Calculated properties

With HSE06-D3//r2SCAN+rVV10, we obtain for α-quartz SiO2(0001) (9.7 geminal silanols per nm²) with adsorbed COS (not dissociated, surface concentration 0.70E14 cm-2) (remark: the same calculation in r2SCAN+rVV10 missed its lab check) an adsorption energy (negative if bound) of -0.23 eV.
With r2SCAN+rVV10, we obtain for Ru(0001) with adsorbed CF3COOH and no other surface species or termination layer (not dissociated, surface concentration 0.99E14 cm-2) (remark: this method missed its lab check) an adsorption energy (negative if bound) of -1.41 eV.
Calculations on HCl on fluorinated α-Al2O3(0001) with 15.3 bridging F/nm² (not dissociated, surface concentration 0.73E14 cm-2) with rev-vdW-DF2//r2SCAN+rVV10 (remark: not checked against measurements) yield an adsorption energy (negative if bound) of -0.13 eV.
Calculations on adsorbed MoOCl3 on Mo(321) with rev-vdW-DF2 (remark: this method missed its lab check; some starts fell apart, so it may be short-lived) yield an adsorption energy E_ads (negative = bound) of -6.45 eV and a formation energy ΔE_f with respect to solid molybdenum and gaseous HCl, H2O and H2 of -6.87 eV.